Computed values

NiAl (Pm-3m), step along [1-10] on the (110) surface, unreconstructed, one layer high, from the vicinal (4 4 -1) surface with terraces 11.4 Å wide, second lowest-energy edge termination in PBEsol at midway chemical potentials, whose least coordinated atom is Ni with 7 neighbours, with 0.5 fewer Al atoms per period than the crystal and its terraces would have, for the Ni atom with 13 neighbours within 2.98 Å by DFT-PBEsol -> outward displacement from the bulk position normal to the vicinal surface 0.08 Å, average bond length change relative to bulk 0.3 %, occupied d-band center relative to the Fermi level -2.04 eV
decomposition of surface-bound SiFN(CH3)2 to surface-bound N(CH3)2 and SiF on silicon-terminated C54-TiSi2(111) by rev-vdW-DF2 (remark: this method missed its lab check) -> E_TS − E_IS, with the adsorbed reactant as initial state 0.52 eV
Σ3 (55-1)/(117)[1-10] asymmetric tilt grain boundary in rock-salt TiN by r²SCAN + Landauer transport (remark: this method missed its lab check on pure metals' clean boundaries; a lower structure may exist; may not be converged) -> RA 1.61 fΩ m², average probability that an electron coming from the (55-1) grain is reflected 67.7 %, average probability that an electron coming from the (117) grain is reflected 64.6 %, Landauer conductance per unit area 0.4101 ×10¹⁵ S/m²
gas-phase dissociative ionization e⁻ + SiPhCl2 → SiCl2⁺ + Ph + 2 e⁻ by B2GP-PLYP-D3(BJ)//ωB97X-D3(BJ) (remark: not checked against measurements) -> thermochemical onset at 0 K 12.08 eV
Ga-substituted 4H-SiC (P63mc, 2.78% of C atoms replaced, dopant density 1.3×10²¹ cm⁻³), periodic array of neutral dopants, site beside 4 Si (hexagonal), at the undoped r2SCAN lattice, site symmetry 3m, no spin-orbit coupling by LAK on r²SCAN geometries (remark: not checked against measurements; another form is close in energy, and other methods may prefer it) -> band velocity relative to the undoped band's (corrected for the array's band folding, valence band, at the level that one hole per dopant would reach) 0.92, retained unfolding weight (valence band, at the level for 1 hole per dopant) 74 %, share of the band on Ga (valence band, at the level that one hole per dopant would reach) 0.6 %, share of the band on the replaced atom before doping (valence band, at the level that one hole per dopant would reach) 2.1 %
unmodified copper (111), ordered monolayer of the phosphonic acid C6H7O3P (R-PO(OH)2 → RPO3H* + ½ H2, R = phenyl) by r²SCAN+rVV10 on rev-vdW-DF2 geometries (remark: not checked against measurements; a small difference, which magnifies errors) -> ΔE per added molecule (3.64 → 4.55 molecules/nm², ΔE < 0 favorable) -2.1 eV, ΔE per added molecule (4.55 → 5.21 molecules/nm², ΔE < 0 favorable) 1.4 eV
gaseous RuO(OH)⁻, singlet, anion of: hydroxooxoruthenium by r²SCAN-D4//ωB97X-D3(BJ) (remark: a ground state's spin is unsure) -> ΔE_el (quintet − singlet) 0.03 eV, ΔE(singlet → triplet) excluding zero-point energy -0.08 eV
the gas-phase dissociative ionization e⁻ + IrF3(NH2) → IrF3⁺ + NH2 + 2 e⁻ by CCSD(T)//ωB97X-D3(BJ) (remark: not checked against measurements; includes a large, rough spin-orbit shift; a ground state's spin is unsure) -> thermochemical onset at 0 K 13.93 eV
rock-salt MgO, V_Mg, charge -2, atom: O with 5 Mg at 1.98 to 2.05 Å, 2.2 Å from the defect by DFT-r2SCAN -> O Bader charge q (ground state) -1.64 e, change in O Bader charge relative to the perfect crystal 0.03 e
gaseous RuClBr⁻, quartet, anion of: bromochlororuthenium by ωB97X-D3(BJ) -> Hirshfeld charge of the ruthenium atom -0.06 e, Hirshfeld charge of the chlorine atom -0.47 e, Hirshfeld charge of the bromine atom -0.47 e, Hirshfeld spin density on Ru 2.75, Hirshfeld spin density on Cl 0.13, Hirshfeld spin density on Br 0.13
near-interfacial V_O in an amorphous Al2O3/InGa3Zn2O8 bilayer, both layers amorphous, 0.3 Å into the amorphous InGa3Zn2O8 from interface 1, at a site bonded to 1 Al + 1 Ga + 1 Zn, Fermi level at the VBM of amorphous InGa3Zn2O8, against O2 molecules by DFT-HSE06 (remark: one site in one model; not checked against measurements) -> formation energy, charge state 0 3.31 eV
gaseous GeMe2I, name: iododimethylgermanium by ωB97M-V//ωB97X-D3(BJ) -> change in cation energy upon geometry optimization from the neutral structure -0.97 eV, anion relaxation energy (E_relaxed − E_neutral geometry) -0.85 eV
MeSO3H adsorbed on amorphous Al2O3 with 7.2 OH per nm², coverage 0.90 per nm², reacted: split into CH3SO3 (on Al) and H (on O), 1 O-H bond opened by RPBE-D3//r²SCAN+rVV10 (remark: not checked against measurements; one small patch, and a learned potential made the glass; the surface is metastable, as it has a lower form; other products may be lower) -> adsorption energy of the reacted state relative to the gas-phase molecule (negative if exothermic) -1.89 eV
Ta (Im-3m, #229), impurity-diffusion jump of one zirconium atom into a neighboring tantalum vacancy, 2.86 Å jump with fractional vector 0.5, 0.5, 0.5 by PBEsol + a wind-force scattering model (remark: the same calculation in r2SCAN missed its lab check; its sign is often wrong in transition metals) -> electromigration wind-force coefficient K, Z*_wind × ρ, with j parallel to the jump vector (negative = force in the direction of electron flow) 94 μΩ cm
low quartz (SiO2), (F_O + V_Si) complex, charge -1, C1 symmetry, local vibrational mode: the 2nd highest of 2, mainly a stretch of Si-F, in a phonon gap by PBEsol at r²SCAN's lattice (remark: its lab check passed, but had no case like this) -> harmonic frequency 937 1/cm
monoclinic ZrO2, As_Zr, charge -1, no free-carrier scattering, 1e20 defects/cm³ by r²SCAN + T-matrix and Boltzmann transport (remark: this method missed its lab check on dopants that give free carriers; the host's anharmonic force constants fit less well than usual) -> mode-averaged phonon scattering rate at 1.5 THz due solely to defect-induced mass disorder 0.016 ns⁻¹, mode-averaged phonon scattering rate at 2 THz due solely to defect-induced mass disorder 0.054 ns⁻¹, mode-averaged phonon scattering rate at 3 THz due solely to defect-induced mass disorder 0.38 ns⁻¹, mode-averaged phonon scattering rate at 4 THz due solely to defect-induced mass disorder 1.4 ns⁻¹, mode-averaged phonon scattering rate at 6 THz due solely to defect-induced mass disorder 4.4 ns⁻¹, mode-averaged phonon scattering rate at 8 THz due solely to defect-induced mass disorder 4.7 ns⁻¹
organosilicate glass (SiCOH) with one methyl group to three Si (modelled as Si30C10O55H30), one NH3 molecule, at one cell's lowest site, centred 2.28 Å from the nearest atom of the undisturbed glass, closest contact N to Si 2.06 Å by PBE0-D3(BJ) on r²SCAN+rVV10 geometries (remark: not checked against measurements; the glass is a bond-switching model) -> insertion energy (from the gas phase, negative when bound) -0.50 eV
gaseous Mo(NH2)2⁻, quartet, anion of: diamidomolybdenum by ωB97X-D3(BJ) -> ZPVE 1.312 eV, lowest harmonic frequency 73 1/cm, highest harmonic frequency ω_max 3613 1/cm
Zr substitutional at the W site of freestanding single-layer 2H-WS2 by DFT-HSE06 (remark: such sites, shapes and spins missed their lab check) -> Bader partial charge on the Zr atom, cell charge -1 1.89 e, total magnetic moment (spin only) in charge state -2 0.0 Bohr magnetons, shortest Zr–S bond length, charge state -2 2.51 Å, Bader partial charge on the Zr atom, cell charge -2 1.87 e
SiHN(CH3)2/CoSi(100) with mixed Co/Si termination by rev-vdW-DF2 (remark: this method missed its lab check) -> formation energy (gas-phase reference states: CH4, NH3, SiH4, H2) 0.07 eV
gaseous InH(OH)2, name: hydridodihydroxoindium by B2GP-PLYP-D3(BJ)//ωB97X-D3(BJ) (remark: not checked against measurements) -> vertical ionization potential 10.85 eV, IP_ad (cation rearranges during geometry optimization) 7.38 eV, adiabatic electron affinity (EA_a) 0.81 eV, vertical detachment energy of the anion 1.79 eV
appearance of I⁺ from gaseous GeH2I under electron impact (co-products: GeH2 + 2 e⁻) by r²SCAN-D4//ωB97X-D3(BJ) (remark: not checked against measurements) -> thermochemical onset at 0 K 12.48 eV
gas-phase dissociation HfCl4(NMe3) → HfCl4 + NMe3 by ωB97M-V//ωB97X-D3(BJ) (remark: not checked against measurements) -> BDE at 0 K 1.11 eV
oxygen interstitial (O_i) in amorphous InGaZnO4, at a site where it rests at charge 0 as a peroxide ion, with O bonded to Ga at 1.91 Å, In at 2.13 Å, and O bonded to In at 2.19 Å, In at 2.33 Å by DFT-HSE06 (remark: a learned potential made the glass; not checked against measurements, and a related check on crystals missed; a single hole may be bound too weakly; one site in one model; includes a lasting rearrangement of the glass) -> effective Hubbard correlation energy U of the defect -0.63 eV
gas-phase reaction Ti(CH3)2Cp2 → Ti(CH2)Cp2 + CH4 by r²SCAN-D4//PBE0-D3(BJ) (remark: not checked against measurements) -> ΔH_298K of reaction 89.5 kJ mol⁻¹
C (Fd-3m, #227), O_C, charge -1, spin 1/2, about Cs symmetry, nucleus: C with 4 C at 1.54 to 1.55 Å, 2.51 Å from the atom with the most spin, mean of 2 alike by DFT-HSE06 -> isotropic HFCC for ¹³C 17.4 MHz, axial component b of the carbon-13 hyperfine tensor (A∥ = a + 2b) 1.45 MHz, integrated spin magnetization in the atom's Voronoi volume 0.009 electrons, site-projected net spin of s character (PAW sphere) 0.002 electrons, p-orbital spin population in the atom's PAW sphere 0.006 electrons
molybdenum (110) surface, bare before adsorption, with 7.2 × 10¹⁴ Cl atoms/cm² adsorbed, 0.84 nm² cell by r²SCAN+rVV10 -> mean Bader charge per added chlorine atom bonded to 3 Mo -0.62 e, mean length of the Cl-Mo bonds formed by added Cl with Mo coordination number 3 2.560 Å
S substituting for Co at the coincidence interface of B20 CoSi(001) with Ta-terminated WC-type TaN(0001), one solute atom per 1.54 nm², matched at 8:21 surface cells, rotated by 0°, TaN strained by -0.5% and -1.5% by DFT-PBEsol (remark: the same calculation in r2SCAN missed its lab check; an idealized interface, with no sites tried inside the TaN; the interface was relaxed in a higher electronic state; a lower, rearranged form on a fracture surface isn't counted; the conductor would break within itself first) -> solute-induced change in the work of separation per solute atom in the Rice-Wang model, solute on the TaN side after fracture (negative = embrittling) -4.39 eV
zinc-blende-type Ga0.75Sc0.25N alloyed with Lu at a cation fraction of 16.7%, stress-free, one quasi-random Ga28Sc12Lu8N48 cell by DFT-PBEsol (remark: not checked against measurements) -> lattice parameter a 4.682 Å
Si0.5Ge0.5(100) surface with OH on the Si atom and H on the Ge atom of every dimer, on alternating sides of the dimer row, etch step (*Ge)(*GeH)(*Si)Si(OH) + HCl(g) → (*Ge)(*GeH)(*Si)SiCl + H2O(g) (HCl replacing OH), at the Si that starts bonded to O at 1.66, Si at 2.36, Ge at 2.40 and Ge at 2.47 Å, whose 1.66 Å bond breaks, 1.22 nm² cell by r²SCAN+rVV10 (remark: one random arrangement of the alloy) -> zero-point energy correction to the barrier relative to the adsorbed reactant 0.07 eV, ΔE_ZPE of the transition state vs. separated reactants 0.14 eV, ZPE correction to the reactant adsorption energy 0.06 eV, zero-point contribution to ΔE_rxn from separated reactants to separated products 0.06 eV
V_O in amorphous In-Ga-Zn-O (In:Ga:Zn = 1:1:2 at. ratio), mean over 3 sites with 1 Ga + 2 Zn around the O site by DFT-HSE06 (remark: a learned potential made the glass; not checked against measurements; the RPA puts such levels lower in energy; some of its traps are shallow in r2SCAN, and may ionise in a larger cell) -> E_c − ε(0/+2) 0.02 eV, thermodynamic +2/0 transition level measured down from the CBM, both charges on a single site 0.02 eV
gaseous ZrF2(OH)⁻, singlet, anion of: difluoro(hydroxo)zirconium by ωB97X-D3(BJ) -> Hirshfeld charge of the zirconium atom 0.05 e, Hirshfeld charge on each F atom -0.35 e, Hirshfeld charge of the hydroxo ligand -0.35 e